DFT results

Q: What does transition-state theory on rev-vdW-DF2//r²SCAN+rVV10 give for the reaction WCl5 → WCl4* + Cl* on clean W(110) (1.13 nm² surface unit cell, gas-phase pressure of 10 Pa) (remark: this method missed its lab check on sticking probabilities; a lower, reacted state exists; an upper limit; no saddle was found)?
A: The log10 of the reaction probability at 250 °C is 0.0.

Q: What does transition-state theory on optB88-vdW//r²SCAN+rVV10 give for the reaction O-H* + BCl3 → O-BCl2* + HCl on amorphous HfO2 with 6.7 OH per nm² (1.19 nm² cell, gas at 10 Pa) (remark: r2SCAN+rVV10 missed its lab check on sticking probabilities; one patch of a glass that a learned potential made; the products lie above the transition state; the saddle covers only an earlier part of the step; with estimated vibrations)?
A: The log10 of the reaction probability at 250 °C is 0.0.